| Compound | Space group | Case | Method | Remark | ⁵⁷Fe Fermi contact coupling [MHz] | Anisotropic ⁵⁷Fe hyperfine coupling constant b (A∥ = a + 2b) [MHz] |
|---|---|---|---|---|---|---|
| β-Ga$_2$O$_3$ | C2/m | complex formed by a Fe atom occupying a Ga lattice site and a Zn atom occupying a Ga lattice site, charge +2, spin 3, on the Ga site with 4 O at a mean 1.84 Å and the Ga site with 6 O at a mean 2.00 Å, about C1 symmetry, nucleus: Fe with 6 O at 1.78 to 2.16 Å, part of the defect and with the most spin | HSE06 | transition-metal guests' couplings missed their lab check; the ground state is unsure; the orbital term is left out, and may be large | -11.0 | 2.35 |